Relaxed structures from a DFT study of interstitial P in MgZnO2 (Pmc21)

They can include metastable forms and reference structures, such as a clean host or a free molecule. Learned potentials proposed many of the starting structures, and made any amorphous part.

A periodic cell (Mg40O80PZn40, charge +4, atomic moments summing to 0.5 μB), relaxed in r2SCAN with forces of up to 0.12 eV/Å left:
161
Lattice="13.0582 0 0 6.5291 5.614 -10.3053 6.5291 11.228 5.1527" pbc="T T T"
Mg 13.058 10.268 -7.965
Zn 17.842 7.576 -7.752
Mg 9.785 10.32 -7.754
Mg 16.332 10.32 -7.755
Mg 9.749 4.712 -7.73
Mg 13.059 4.664 -7.701
Mg 16.369 4.711 -7.729
Zn 11.439 7.494 -7.744
Zn 14.681 7.491 -7.742
Zn 8.28 7.576 -7.749
Mg 19.588 10.317 -7.718
O 5.294 4.13 -7.258
O 7.766 4.13 -7.259
O 11.445 9.404 -7.26
O 14.672 9.403 -7.261
O 13.06 12.119 -7.293
O 13.059 6.549 -7.154
O 16.295 12.186 -7.15
O 22.879 12.186 -7.15
O 9.792 6.553 -7.116
O 16.33 6.553 -7.117
O 17.956 9.394 -7.141
O 21.219 9.394 -7.139
O 19.585 12.175 -7.113
O 6.531 6.384 -6.914
P 6.53 4.869 -6.69
Mg 13.059 12.142 -5.354
Zn 14.821 15.107 -5.396
Zn 24.352 15.106 -5.396
Zn 11.452 3.766 -5.158
Zn 14.658 3.765 -5.158
Mg 9.825 6.643 -5.151
Mg 13.057 6.614 -5.18
Mg 16.291 6.641 -5.153
Zn 11.437 9.409 -5.249
Zn 14.675 9.41 -5.249
Zn 17.939 9.447 -5.154
Zn 8.179 9.45 -5.151
Mg 19.587 12.23 -5.153
Mg 16.297 12.263 -5.198
Mg 22.878 12.264 -5.198
Zn 17.98 15 -5.16
Zn 21.197 14.996 -5.162
O 6.53 4.703 -5.108
O 13.057 15.828 -4.813
O 13.057 4.744 -4.566
O 11.448 7.553 -4.602
O 14.669 7.551 -4.604
O 9.845 10.401 -4.579
O 13.057 10.37 -4.597
O 16.272 10.399 -4.583
O 19.586 10.354 -4.556
O 17.926 13.121 -4.573
O 21.249 13.119 -4.572
Zn 4.747 3.667 -4.542
Zn 8.313 3.663 -4.546
O 9.821 4.776 -4.527
O 16.293 4.774 -4.53
Mg 6.531 6.722 -4.546
O 8.232 7.567 -4.54
O 17.886 7.564 -4.544
O 11.569 13.226 -4.487
O 14.549 13.227 -4.487
O 16.319 15.93 -4.528
O 19.59 15.925 -4.513
O 22.856 15.929 -4.527
Mg 13.058 14.379 -3.559
Zn 11.448 1.879 -2.578
Zn 14.662 1.882 -2.576
Mg 13.057 4.686 -2.589
Zn 11.463 7.532 -2.615
Zn 14.646 7.529 -2.618
Mg 9.744 10.224 -2.612
Mg 13.057 10.221 -2.645
Mg 16.371 10.22 -2.618
Mg 19.586 10.321 -2.584
Zn 11.285 12.633 -2.64
Zn 14.832 12.636 -2.641
Zn 18.004 13.15 -2.605
Zn 21.169 13.153 -2.602
Zn 4.878 1.736 -2.524
Zn 8.18 1.729 -2.528
Mg 9.894 4.72 -2.527
Mg 16.22 4.719 -2.529
Zn 8.281 7.546 -2.538
Zn 17.832 7.541 -2.544
O 6.528 6.515 -2.272
O 4.842 3.72 -2.198
O 8.218 3.714 -2.197
O 11.459 3.747 -1.973
O 14.655 3.749 -1.971
O 9.85 6.568 -1.968
O 13.055 6.558 -1.986
O 16.261 6.567 -1.971
O 8.127 9.386 -1.995
O 11.415 9.42 -2.022
O 14.699 9.417 -2.025
O 17.987 9.382 -2
O 13.059 12.217 -2.033
O 19.587 12.191 -1.975
O 17.891 15.016 -1.986
O 21.283 15.018 -1.985
Mg 6.53 4.602 -1.919
O 9.677 12.099 -1.945
O 16.439 12.094 -1.948
Mg 6.529 6.693 -0.167
Mg 3.241 0.949 -0.009
Mg 6.531 0.933 0.02
Mg 9.819 0.948 -0.009
Mg 13.059 0.915 -0.01
Zn 4.753 3.691 -0.026
Zn 8.299 3.692 -0.028
Zn 11.485 3.742 0.002
Zn 14.634 3.74 0.005
Mg 9.836 6.601 -0.009
Mg 13.057 6.592 -0.007
Mg 16.278 6.6 -0.011
Zn 8.154 9.41 -0.01
Zn 11.434 9.364 -0.03
Zn 14.684 9.362 -0.033
Zn 17.958 9.405 -0.016
Mg 9.743 12.168 0.021
Mg 13.058 12.153 -0.02
Mg 16.374 12.165 0.017
Mg 19.586 12.225 -0.006
O 6.526 4.699 0.192
O 4.884 1.859 0.547
O 8.178 1.86 0.548
O 8.161 7.483 0.465
O 17.954 7.481 0.464
O 1.607 1.842 0.623
O 11.454 1.843 0.62
O 3.235 4.712 0.563
O 9.821 4.711 0.562
O 13.059 4.725 0.624
O 11.439 7.503 0.593
O 14.676 7.502 0.592
O 9.806 10.311 0.56
O 13.06 10.315 0.578
O 16.311 10.309 0.558
O 19.583 10.351 0.569
O 11.429 13.033 0.568
O 14.689 13.03 0.565
O 17.952 13.131 0.591
O 21.22 13.131 0.593
Zn 4.894 7.469 2.439
Zn 8.168 7.472 2.44
Mg 9.821 10.264 2.503
Mg 16.294 10.259 2.501
Mg 19.585 10.293 2.529
Zn 11.436 7.507 2.574
Zn 14.676 7.502 2.572
Mg 13.058 10.238 2.55
O 8.177 9.346 3.009
O 17.938 9.343 3.01
O 11.421 9.384 3.17
O 14.694 9.381 3.169
O 9.751 12.113 3.178
O 13.058 12.11 3.196
O 16.363 12.108 3.178
O 19.585 12.143 3.175

A periodic cell (Mg40O80PZn40, charge -1), relaxed in r2SCAN with forces of up to 0.13 eV/Å left:
161
Lattice="13.0582 0 0 6.5291 5.614 -10.3053 6.5291 11.228 5.1527" pbc="T T T"
Mg 6.512 4.608 -7.782
Mg 9.828 4.596 -7.795
Zn 11.538 7.536 -7.797
Zn 17.869 7.532 -7.794
Mg 9.814 10.308 -7.759
Mg 19.571 10.308 -7.766
Mg 13.073 4.664 -7.731
Mg 16.327 4.667 -7.729
Zn 14.702 7.503 -7.747
Mg 16.324 10.272 -7.652
Zn 8.171 7.419 -7.562
Mg 13.064 10.27 -7.649
O 9.989 6.474 -7.351
O 19.415 6.482 -7.32
O 21.22 9.427 -7.228
O 13.109 6.526 -7.125
O 16.294 6.529 -7.119
O 11.415 9.382 -7.13
O 14.695 9.363 -7.1
O 17.97 9.381 -7.129
O 13.053 12.167 -7.116
O 16.335 12.168 -7.115
O 19.601 12.185 -7.137
O 22.843 12.188 -7.142
O 8.188 6.596 -5.53
Mg 10.086 6.405 -5.362
Mg 6.298 6.427 -5.329
Zn 8.155 9.727 -5.276
Zn 8.173 3.858 -5.159
Mg 13.146 6.553 -5.159
Mg 16.281 6.558 -5.153
Mg 19.572 12.325 -5.176
Mg 22.875 12.332 -5.181
Zn 14.691 14.961 -5.163
Zn 17.97 15.033 -5.155
Zn 21.225 15.042 -5.165
Zn 24.484 15.038 -5.156
Zn 4.852 3.681 -5.143
Zn 11.501 3.674 -5.146
Zn 14.706 3.705 -5.15
Zn 11.354 9.349 -5.129
Zn 14.689 9.368 -5.113
Zn 18.018 9.356 -5.131
Mg 13.048 12.192 -5.135
Mg 16.338 12.196 -5.133
O 11.545 7.456 -4.601
O 17.886 7.464 -4.581
O 13.041 10.318 -4.563
O 16.341 10.32 -4.562
O 9.871 10.524 -4.564
O 19.512 10.513 -4.56
O 14.692 13.084 -4.561
O 11.456 13.169 -4.564
O 17.935 13.165 -4.562
O 21.224 13.174 -4.565
O 13.078 15.925 -4.589
O 16.312 15.918 -4.599
O 6.45 4.632 -4.53
O 9.903 4.623 -4.537
O 13.098 4.682 -4.548
O 16.31 4.687 -4.543
O 14.711 7.493 -4.546
O 19.597 15.97 -4.549
O 22.855 15.971 -4.548
P 8.235 7.773 -4.311
Zn 8.167 1.918 -2.621
Zn 11.448 1.87 -2.555
Mg 6.515 4.67 -2.565
Mg 9.815 4.674 -2.572
Mg 13.068 4.674 -2.566
Mg 16.319 4.673 -2.562
Zn 11.34 7.458 -2.619
Zn 14.684 7.493 -2.566
Zn 18.016 7.463 -2.594
Mg 9.766 10.248 -2.612
Mg 19.623 10.245 -2.607
Mg 13.042 10.263 -2.592
Mg 16.345 10.267 -2.591
Zn 11.407 13.069 -2.577
Zn 14.698 13.094 -2.56
Zn 17.992 13.069 -2.575
Zn 21.231 13.087 -2.569
Zn 4.885 1.868 -2.549
Zn 14.696 1.883 -2.531
Zn 8.145 7.352 -2.149
O 4.887 3.75 -1.995
O 8.167 3.781 -1.979
O 11.441 3.751 -1.999
O 14.693 3.767 -1.959
O 13.044 6.553 -1.995
O 16.328 6.552 -1.987
O 11.408 9.357 -2.007
O 14.694 9.389 -2.014
O 17.977 9.36 -2.002
O 9.789 12.126 -1.955
O 13.056 12.142 -1.987
O 16.339 12.144 -1.986
O 19.611 12.126 -1.957
O 11.41 14.953 -1.988
O 14.699 14.991 -2.01
O 17.99 14.952 -1.99
O 21.23 14.973 -1.988
O 8.167 9.391 -1.865
O 6.424 6.447 -1.757
O 9.887 6.447 -1.759
Mg 6.554 0.983 -0.044
Mg 9.786 0.984 -0.043
Zn 14.695 3.747 0.045
Zn 4.915 3.783 -0.015
Zn 8.167 3.775 0.015
Zn 11.417 3.779 -0.02
Mg 13.052 6.603 -0.032
Mg 16.328 6.601 -0.022
Zn 11.424 9.377 -0.023
Zn 14.693 9.384 -0.032
Zn 17.968 9.377 -0.017
Mg 19.613 12.149 0.01
Mg 9.79 12.151 0.012
Mg 13.069 12.211 -0.012
Mg 16.328 12.211 -0.011
Mg 3.269 0.992 0.097
Mg 13.071 0.995 0.089
Zn 8.173 9.385 0.094
Mg 6.485 6.547 0.167
Mg 9.841 6.546 0.161
O 4.948 1.901 0.528
O 11.393 1.898 0.531
O 14.698 13.142 0.546
O 8.17 1.88 0.573
O 3.281 4.734 0.58
O 13.048 4.735 0.574
O 8.164 7.465 0.616
O 11.459 7.518 0.634
O 14.69 7.503 0.556
O 17.925 7.518 0.636
O 13.067 10.334 0.575
O 16.322 10.332 0.574
O 11.413 13.046 0.605
O 17.988 13.039 0.602
O 21.23 13.065 0.621
O 1.64 1.895 0.677
O 6.537 4.67 0.697
O 9.798 4.668 0.695
O 9.819 10.31 0.671
O 19.578 10.308 0.666
Zn 14.69 7.516 2.537
Mg 13.069 10.299 2.54
Mg 16.319 10.3 2.539
Zn 4.891 7.529 2.605
Zn 8.165 7.495 2.608
Zn 11.438 7.527 2.601
Mg 6.527 10.306 2.63
Mg 9.806 10.304 2.638
O 14.695 9.397 3.149
O 13.082 12.164 3.143
O 16.311 12.164 3.144
O 8.164 9.375 3.157
O 11.456 9.405 3.171
O 17.937 9.409 3.17
O 9.79 12.167 3.25
O 19.6 12.167 3.246

A periodic cell (Mg40O80PZn40, charge -1), relaxed in r2SCAN with forces of up to 0.11 eV/Å left:
161
Lattice="13.0582 0 0 6.5291 5.614 -10.3053 6.5291 11.228 5.1527" pbc="T T T"
Mg 9.8 9.991 -7.809
Mg 6.512 4.628 -7.711
Mg 9.791 4.616 -7.73
Mg 13.072 4.623 -7.714
Mg 16.32 4.659 -7.709
Zn 8.129 7.382 -7.721
Zn 11.459 7.369 -7.727
Zn 14.69 7.475 -7.7
Zn 17.944 7.473 -7.698
Mg 13.044 10.269 -7.706
Mg 16.324 10.26 -7.696
Mg 19.604 10.267 -7.7
O 11.489 9.219 -7.161
O 6.491 6.482 -7.097
O 9.791 6.474 -7.123
O 13.095 6.474 -7.098
O 16.318 6.522 -7.083
O 21.17 9.236 -7.141
O 14.688 9.354 -7.126
O 17.958 9.352 -7.123
O 13.175 12.144 -7.099
O 16.32 12.124 -7.086
O 19.461 12.139 -7.09
O 9.864 11.195 -6.236
Zn 11.324 9.384 -5.167
Zn 21.248 14.902 -5.162
Zn 24.46 14.907 -5.16
Zn 4.871 3.785 -5.082
Zn 8.162 3.752 -5.141
Zn 11.418 3.751 -5.14
Zn 14.708 3.787 -5.085
Mg 6.511 6.57 -5.122
Mg 9.793 6.56 -5.149
Mg 13.069 6.574 -5.125
Mg 16.319 6.588 -5.108
Zn 8.247 9.367 -5.144
Zn 14.664 9.359 -5.132
Zn 17.974 9.356 -5.128
Mg 13.026 12.18 -5.142
Mg 16.318 12.176 -5.13
Mg 19.605 12.177 -5.134
Zn 14.678 14.963 -5.143
Zn 17.962 14.963 -5.142
O 8.156 7.444 -4.571
O 11.427 7.455 -4.576
O 13.013 10.305 -4.558
O 16.319 10.306 -4.556
O 19.623 10.301 -4.554
O 14.68 13.08 -4.55
O 6.535 4.691 -4.535
O 9.791 4.691 -4.532
O 13.045 4.693 -4.534
O 16.319 4.733 -4.45
O 14.691 7.482 -4.514
O 17.948 7.48 -4.511
Mg 9.795 11.997 -4.51
O 17.955 13.08 -4.547
O 13.049 15.895 -4.526
O 16.32 15.899 -4.546
O 19.598 15.887 -4.528
O 22.851 15.897 -4.522
O 11.444 13.082 -4.429
O 21.2 13.071 -4.437
O 9.784 10.025 -4.113
Zn 4.88 1.901 -2.578
Zn 14.709 1.903 -2.58
Mg 6.548 4.649 -2.572
Mg 9.794 4.663 -2.561
Mg 13.039 4.652 -2.571
Zn 8.162 7.482 -2.598
Zn 11.427 7.486 -2.604
Mg 13.039 10.263 -2.588
Mg 16.319 10.282 -2.591
Mg 19.603 10.262 -2.585
Zn 14.691 13.078 -2.567
Zn 17.954 13.079 -2.564
Zn 8.171 1.87 -2.547
Zn 11.414 1.869 -2.544
Mg 16.323 4.71 -2.453
Zn 14.705 7.484 -2.496
Zn 17.938 7.487 -2.492
Zn 11.48 13.128 -2.464
Zn 21.164 13.125 -2.47
Mg 9.791 10.135 -2.216
O 4.913 3.762 -1.996
O 8.174 3.753 -1.962
O 11.414 3.753 -1.959
O 14.674 3.764 -1.997
O 6.542 6.51 -1.995
O 9.795 6.534 -1.967
O 13.043 6.512 -1.99
O 14.688 9.402 -2.011
O 17.952 9.406 -2.015
O 9.792 12.122 -2.006
O 16.322 12.144 -1.951
O 14.682 14.959 -1.977
O 17.959 14.96 -1.976
O 8.075 9.304 -1.866
O 11.507 9.306 -1.868
O 13.077 12.123 -1.932
O 19.567 12.123 -1.933
O 11.408 14.996 -1.918
O 21.234 14.992 -1.92
O 16.321 6.564 -1.832
Mg 3.263 0.929 -0.007
Mg 6.553 0.917 0.021
Mg 9.794 0.921 0.015
Mg 13.038 0.925 0.027
Zn 4.947 3.686 -0.006
Zn 8.174 3.726 0.032
Zn 11.425 3.727 0.035
Zn 14.651 3.694 -0.009
Mg 6.57 6.546 -0.035
Mg 9.799 6.549 -0.002
Mg 13.028 6.548 -0.029
Zn 14.685 9.425 -0.023
Zn 17.967 9.437 -0.029
Mg 9.793 12.207 -0.011
Mg 13.068 12.207 0.026
Mg 16.322 12.193 0.025
Mg 19.578 12.211 0.025
Zn 8.095 9.322 0.089
Zn 11.497 9.321 0.087
Mg 16.33 6.563 0.233
O 3.27 4.554 0.511
O 14.583 7.562 0.493
O 18.076 7.57 0.472
O 9.796 10.308 0.533
O 1.623 1.807 0.593
O 4.91 1.798 0.586
O 8.172 1.84 0.611
O 11.415 1.841 0.614
O 6.54 4.685 0.615
O 9.798 4.687 0.632
O 13.055 4.685 0.621
O 8.186 7.445 0.619
O 11.41 7.445 0.621
O 16.324 10.328 0.626
O 13.054 10.362 0.648
O 19.597 10.367 0.649
O 11.418 13.101 0.58
O 14.696 13.103 0.614
O 17.949 13.103 0.616
O 21.227 13.104 0.579
Zn 5.219 7.681 2.485
Zn 14.381 7.651 2.513
Mg 9.795 10.292 2.53
Zn 8.223 7.495 2.597
Zn 11.361 7.495 2.599
Mg 16.323 10.238 2.608
Mg 6.601 10.385 2.602
Mg 12.993 10.374 2.601
P 16.336 6.787 2.952
O 8.191 9.392 3.157
O 11.398 9.39 3.159
O 14.589 9.526 3.191
O 18.063 9.542 3.194
O 9.793 12.147 3.163
O 16.322 12.139 3.198
O 13.032 12.219 3.207
O 19.616 12.227 3.212

A periodic cell (Mg40O80PZn40, charge +1), relaxed in r2SCAN with forces of up to 0.10 eV/Å left:
161
Lattice="13.0582 0 0 6.5291 5.614 -10.3053 6.5291 11.228 5.1527" pbc="T T T"
O 10.351 6.017 -8.015
Zn 11.657 7.546 -7.895
Zn 7.868 7.605 -7.758
Mg 16.264 10.297 -7.8
Mg 13.056 4.647 -7.711
Mg 16.345 4.661 -7.704
Mg 6.523 4.797 -7.701
Zn 14.686 7.488 -7.733
Zn 17.794 7.55 -7.738
Mg 9.756 10.246 -7.72
Mg 13.01 10.275 -7.704
Mg 19.532 10.324 -7.699
O 14.66 9.382 -7.155
O 17.881 9.429 -7.153
O 16.293 12.155 -7.167
O 8.467 4.532 -7.063
O 13.099 6.517 -7.099
O 16.256 6.52 -7.104
O 19.325 6.607 -7.061
O 11.389 9.309 -7.131
O 21.146 9.433 -7.107
O 13.037 12.145 -7.12
O 22.844 12.121 -7.11
O 19.558 12.184 -7.108
P 9.234 6.087 -6.839
Zn 18.117 14.882 -5.355
Zn 14.57 14.93 -5.277
Zn 14.685 3.74 -5.15
Zn 14.67 9.361 -5.155
Zn 17.921 9.369 -5.16
Mg 13.026 12.168 -5.162
Mg 16.33 12.185 -5.208
Zn 11.418 3.722 -5.137
Zn 4.9 3.753 -5.136
Mg 6.471 6.622 -5.111
Mg 13.037 6.566 -5.138
Mg 16.292 6.577 -5.147
Zn 8.154 9.326 -5.125
Zn 11.394 9.317 -5.131
Mg 19.593 12.158 -5.14
Mg 22.842 12.163 -5.143
Zn 21.238 14.963 -5.127
Zn 24.476 14.972 -5.129
Zn 8.234 3.81 -5.011
O 16.34 15.704 -4.959
O 6.557 4.718 -4.57
O 13.051 4.69 -4.556
O 16.323 4.705 -4.565
O 14.667 7.489 -4.557
O 11.418 13.084 -4.556
O 21.216 13.078 -4.551
O 19.577 15.911 -4.551
O 11.456 7.486 -4.454
O 17.893 7.508 -4.523
O 9.782 10.295 -4.529
O 13.032 10.311 -4.537
O 16.291 10.34 -4.545
O 19.563 10.294 -4.537
O 14.685 13.084 -4.529
O 17.947 13.08 -4.547
O 13.069 15.919 -4.514
O 22.858 15.926 -4.53
Mg 9.793 6.477 -4.429
O 8.092 7.491 -4.422
O 9.86 4.517 -4.257
Mg 16.582 15.307 -3.087
Zn 14.686 12.688 -2.656
Zn 8.159 1.857 -2.618
Zn 11.448 1.851 -2.588
Mg 13.06 4.636 -2.585
Mg 6.516 4.65 -2.588
Mg 16.303 4.661 -2.595
Zn 14.685 7.479 -2.581
Mg 13.014 10.23 -2.56
Mg 16.344 10.207 -2.586
Mg 19.607 10.216 -2.565
Mg 9.783 10.274 -2.556
Zn 18.076 12.936 -2.561
Zn 11.395 13.118 -2.573
Zn 21.249 13.093 -2.56
Zn 4.872 1.862 -2.536
Zn 14.714 1.86 -2.532
Zn 11.508 7.518 -2.462
Zn 17.917 7.463 -2.547
Zn 8.057 7.514 -2.445
Mg 9.809 4.522 -2.318
O 9.786 6.507 -2.098
O 4.881 3.77 -2.035
O 14.69 3.755 -1.989
O 16.294 6.522 -1.95
O 17.964 9.347 -1.969
O 14.681 9.375 -2.003
O 13.03 12.133 -1.964
O 16.352 12.111 -1.969
O 18.046 14.792 -1.968
O 11.491 14.987 -1.985
O 21.238 14.97 -1.992
O 8.092 3.701 -1.946
O 11.5 3.691 -1.91
O 6.475 6.497 -1.933
O 13.085 6.5 -1.945
O 8.178 9.374 -1.923
O 11.396 9.38 -1.927
O 9.814 12.141 -1.938
O 19.672 12.064 -1.948
Mg 6.565 0.925 -0.082
Zn 4.873 3.786 -0.059
Mg 9.78 6.575 -0.084
Mg 9.788 0.945 -0.024
Mg 13.043 0.95 -0.02
Zn 8.081 3.714 0.043
Zn 14.69 3.742 -0.01
Mg 6.489 6.557 0.027
Mg 13.076 6.551 0.015
Mg 16.302 6.558 0.02
Zn 14.699 9.344 -0.013
Zn 17.943 9.35 0.016
Mg 9.799 12.184 0.044
Mg 13.043 12.199 0.018
Mg 16.342 12.174 0.021
Mg 19.622 12.169 0.022
Zn 11.47 3.722 0.059
Zn 8.174 9.388 0.07
Zn 11.394 9.387 0.074
Mg 3.301 0.896 0.15
O 4.988 1.915 0.451
O 9.771 4.692 0.505
O 8.153 7.455 0.524
O 11.412 7.453 0.513
O 13.078 10.317 0.55
O 14.697 13.122 0.505
O 8.161 1.833 0.586
O 11.406 1.838 0.59
O 1.6 1.864 0.58
O 3.253 4.691 0.62
O 6.494 4.703 0.642
O 13.069 4.7 0.647
O 14.684 7.48 0.611
O 17.929 7.473 0.608
O 16.311 10.306 0.608
O 19.566 10.299 0.598
O 17.978 13.049 0.585
O 11.428 13.105 0.605
O 21.231 13.096 0.617
O 9.786 10.329 0.696
Zn 11.406 7.444 2.494
Zn 8.126 7.452 2.504
Mg 13.101 10.258 2.503
Mg 19.547 10.267 2.547
Zn 4.865 7.486 2.59
Zn 14.691 7.48 2.6
Mg 16.319 10.263 2.58
Mg 9.782 10.277 2.71
O 11.48 9.329 3.018
O 8.096 9.319 3.077
O 13.073 12.116 3.106
O 14.697 9.362 3.184
O 17.941 9.362 3.189
O 16.314 12.145 3.15
O 19.593 12.116 3.175
O 9.797 12.161 3.267

A periodic cell (Mg16O32PZn16, charge +1), relaxed in r2SCAN with forces of up to 0.40 eV/Å left:
65
Lattice="-6.5291 5.614 5.1527 -6.5291 5.614 -5.1527 -6.5291 -5.614 5.1527" pbc="T T T"
Mg -9.744 4.676 -2.574
Mg -6.457 4.674 -2.563
O -8.09 3.761 -1.978
O -4.639 3.92 -2.043
O -9.727 6.501 -1.853
Mg -9.807 1.001 -0.067
Zn -11.408 9.362 -0.075
Mg -6.614 0.796 -0.048
Mg -3.315 1.008 0.02
Zn -11.469 3.733 -0.022
Zn -8.33 3.771 -0.02
Mg -13.039 0.97 0.096
Mg -9.789 6.534 0.098
Mg -13.096 6.551 0.072
O -11.408 1.872 0.605
O -8.141 1.874 0.556
O -13.072 4.677 0.627
O -11.438 7.51 0.574
O -13.007 10.295 0.6
O -9.904 4.675 0.657
O -5.073 1.424 0.889
Zn -5.748 3.343 0.856
O -6.941 4.82 0.908
Mg -9.563 -0.8 2.368
Mg -6.445 -0.917 2.518
Zn -11.373 7.415 2.532
Zn -14.675 1.851 2.63
Zn -11.437 1.882 2.585
Zn -8.104 1.915 2.565
Mg -13.07 4.636 2.579
Mg -9.821 4.607 2.618
Zn -14.692 7.486 2.589
Zn -4.879 1.701 2.811
Mg -6.688 4.799 2.848
O -4.984 3.748 2.994
O -8.072 -1.81 3.09
O -9.76 0.983 3.102
O -14.752 3.77 3.079
O -16.335 6.533 3.122
O -13.021 6.55 3.149
O -4.847 -1.838 3.154
O -13.035 0.894 3.235
O -11.464 3.74 3.205
O -9.785 6.492 3.159
O -6.59 0.89 3.284
O -8.221 3.721 3.286
P -10.587 -2.023 4.669
Zn -7.998 -1.995 5.05
Mg -9.791 1.097 5.051
Zn -14.726 3.685 5.057
Mg -13.095 0.945 5.215
Zn -11.42 3.757 5.186
Zn -8.175 3.753 5.252
O -9.734 -0.822 5.515
O -16.327 4.727 5.604
O -11.441 1.847 5.744
O -13.13 4.586 5.713
O -8.146 -3.795 5.818
O -14.721 1.88 5.763
O -8.173 1.87 5.783
O -9.788 4.715 5.775
Mg -9.833 -0.929 7.631
Zn -14.708 1.907 7.741
Zn -11.445 1.9 7.721
O -13.067 1.044 8.45

A periodic cell (Mg40O80PZn40, charge +3), relaxed in r2SCAN with forces of up to 0.11 eV/Å left:
161
Lattice="13.0582 0 0 6.5291 5.614 -10.3053 6.5291 11.228 5.1527" pbc="T T T"
Mg 13.032 4.656 -7.78
Mg 12.995 10.298 -7.753
Mg 6.578 4.693 -7.734
Mg 9.807 4.671 -7.74
Mg 16.289 4.7 -7.721
Zn 8.174 7.496 -7.73
Zn 11.417 7.474 -7.736
Zn 14.659 7.503 -7.744
Zn 17.952 7.494 -7.744
Mg 16.3 10.268 -7.747
Mg 19.578 10.272 -7.737
O 13.041 6.511 -7.174
O 6.536 6.554 -7.155
O 16.309 6.567 -7.157
O 14.647 9.394 -7.181
O 17.941 9.383 -7.166
O 9.786 6.54 -7.124
O 16.339 12.134 -7.127
O 19.598 12.14 -7.131
O 11.463 9.289 -6.981
O 21.144 9.346 -7.037
O 13.176 12.13 -6.95
Mg 9.769 10.167 -6.747
Zn 8.185 3.746 -5.152
Zn 11.421 3.715 -5.166
Zn 14.669 3.729 -5.195
Zn 4.903 3.76 -5.219
Mg 6.515 6.542 -5.198
Mg 9.785 6.535 -5.157
Mg 13.034 6.503 -5.216
Mg 16.306 6.584 -5.186
Zn 14.703 9.37 -5.216
Zn 17.908 9.373 -5.199
Mg 16.357 12.185 -5.158
Mg 19.57 12.188 -5.164
Zn 14.743 14.984 -5.166
Zn 17.938 14.98 -5.178
Zn 21.193 14.99 -5.17
Zn 11.618 9.222 -5.008
Zn 7.935 9.251 -5.038
Mg 13.205 12.131 -4.974
Zn 24.501 15.163 -5.018
O 16.317 4.683 -4.671
O 14.638 7.479 -4.686
O 9.776 10.277 -4.708
O 11.481 13.121 -4.709
O 6.521 4.682 -4.596
O 13.063 4.659 -4.562
O 17.961 7.489 -4.639
O 17.967 13.105 -4.561
O 21.177 13.113 -4.564
O 19.57 15.934 -4.595
O 13.129 15.969 -4.551
O 16.341 15.963 -4.557
O 9.807 4.678 -4.546
O 8.147 7.414 -4.537
O 11.423 7.38 -4.516
O 16.307 10.313 -4.547
O 19.508 10.337 -4.492
O 14.777 13.129 -4.511
O 22.81 15.945 -4.542
O 13.111 10.282 -4.434
Mg 9.792 12.224 -4.416
Zn 14.571 7.522 -2.752
Zn 4.879 1.859 -2.68
Mg 16.327 4.634 -2.719
Zn 17.964 7.474 -2.686
Zn 8.16 1.872 -2.584
Zn 11.426 1.874 -2.552
Zn 14.723 1.873 -2.635
Mg 6.539 4.644 -2.633
Mg 9.811 4.642 -2.579
Mg 13.067 4.644 -2.602
Zn 8.144 7.42 -2.557
Mg 9.776 10.126 -2.628
Mg 16.312 10.246 -2.584
Zn 17.931 13.09 -2.575
Zn 11.408 7.409 -2.538
Mg 13.072 10.241 -2.484
Mg 19.531 10.249 -2.531
Zn 14.781 13.118 -2.534
Zn 21.061 13.138 -2.549
Zn 11.546 13.159 -2.541
O 16.264 6.539 -2.268
O 9.813 12.114 -2.286
O 4.882 3.756 -2.059
O 11.433 15.012 -2.081
O 8.164 3.755 -2.023
O 11.447 3.757 -1.978
O 14.732 3.77 -1.995
O 6.479 6.514 -1.998
O 13.07 6.509 -1.976
O 8.123 9.33 -2.015
O 11.416 9.323 -2.007
O 14.709 9.321 -1.966
O 13.094 12.147 -2.008
O 14.71 14.991 -1.984
O 17.953 14.965 -1.999
O 21.197 14.984 -2.026
O 9.765 6.508 -1.942
O 17.918 9.294 -1.921
O 16.346 12.094 -1.933
O 19.551 12.107 -1.927
Mg 16.006 6.789 -0.431
Mg 9.785 12.174 -0.168
Zn 5.054 3.672 -0.132
Zn 14.587 3.722 -0.055
Mg 6.559 6.528 -0.065
Mg 3.28 0.974 -0.036
Mg 6.522 0.961 -0.026
Mg 9.791 0.984 0.01
Mg 13.099 0.994 -0.011
Zn 8.226 3.713 -0.039
Zn 11.427 3.748 0.001
Mg 9.752 6.561 0.023
Mg 12.964 6.577 -0.019
Zn 8.146 9.339 -0.011
Zn 11.395 9.356 0.003
Zn 14.638 9.434 0.006
Zn 17.91 9.482 0.014
Mg 13.063 12.211 -0.016
Mg 16.322 12.186 0.033
Mg 19.574 12.169 0.041
O 6.596 4.669 0.533
O 14.565 7.539 0.539
O 9.759 10.336 0.521
O 11.391 13.09 0.465
O 21.243 13.063 0.517
O 1.677 1.922 0.586
O 4.891 1.903 0.58
O 8.149 1.858 0.569
O 11.45 1.864 0.571
O 9.81 4.695 0.596
O 13.079 4.721 0.604
O 16.423 5.061 0.574
O 17.71 7.198 0.579
O 8.103 7.471 0.602
O 11.368 7.489 0.591
O 13.01 10.345 0.58
O 16.294 10.296 0.649
O 19.559 10.265 0.625
O 14.687 13.088 0.578
O 17.954 13.072 0.614
P 4.33 5.917 1.536
Zn 14.569 7.541 2.492
Mg 9.79 10.296 2.518
Zn 8.202 7.492 2.597
Zn 11.411 7.491 2.58
Mg 6.547 10.299 2.604
Mg 13.033 10.298 2.567
Mg 16.304 10.29 2.619
O 16.421 6.469 2.749
O 8.174 9.377 3.149
O 11.408 9.375 3.13
O 14.675 9.358 3.144
O 9.803 12.159 3.145
O 13.031 12.173 3.145
O 17.951 9.444 3.239
O 16.317 12.156 3.19
O 19.623 12.177 3.163
Zn 5.079 7.59 3.427
